cubic perovskite strontium titanium oxide, N_O, 16.7% N by PBEsol → net spin moment of the cell 0.986 μB, largest spin moment on one atom 0.530 μB
(010)-oriented TiNbB2 surface in Amm2, #38, 6.5 Å film by LDA → density of states within about 0.2 eV of the Fermi level 0.789 states/eV per atom
Si5C3 in P-43m, #215 by r2SCAN (remark: doubtful: it includes the strain energy of another functional's geometry) → energy of mixing from C and Si in the Fd-3m structure 154.7 meV/atom
CaMg2Sb2 in P-3m1, (0001) surface, 22.7 Å film by HSE06@PBE → electron affinity 2.47 eV